Computed values

| Compound | Case | Functional | Remark | Lowest-energy removal cost among the sites examined, any ligands taken off the surface [eV] |
|---|---|---|---|---|
| restructured surface of fluorine-containing amorphous Al₂O₃ following uptake of 5.4 HF per nm² | removal of one surface atom as H2O(g), 1.11 nm² cell | HSE06//r2SCAN+rVV10 | not checked against measurements; a rebuilt layer, which a real surface needn't reach; an upper bound; one patch of a glass that a learned potential made | 0.90 |